DFT results

Formula & Space group & System & Method & Remark & Result \\
\hline
Sn3SiGe5C9 & P31m & +1% biaxial strain in the (0001) plane & PBEsol+D3(BJ) & - & computed minimum direct band gap 1.788 eV \\
WCrO$_{6}$ & - & two-dimensional (2D) nanosheet, keeping the WMoO$_{6}$ lattice & DFT-PBE & doubtful & IP 8.55 eV \\
MoWAl2N4 & P3m1 & +1.5% uniaxial strain along [0001] & DFT-PBEsol & - & computed band gap 0.00 eV \\
LiCdNiF6 & P-31c & - & PBE+U & - & formation energy from the elements -2.42 eV/atom \\
hcp Co & - & external pressure of 20 GPa & AM05 & - & lowest zone-centre optic mode frequency (negative when imaginary) 185.3 cm^-1 \\
AuHgPb$_{8}$ & C222, no. 21 & - & MACE-MPA-0 (machine-learned potential) & - & volume per atom 31.2 Å3/atom \\
Ir2Cl3Br3 & No. 6 & - & PET-OMat-S (machine-learned potential) & doubtful: it includes the strain energy of another functional's geometry & formation energy from the elements -0.50 eV/atom \\
Mg$_{6}$CdZnSe$_{8}$ & Cmmm, no. 65 & - & DFT (LDA) & without LO-TO splitting & maximum zone-center phonon frequency (no LO-TO splitting) 301 cm^-1 \\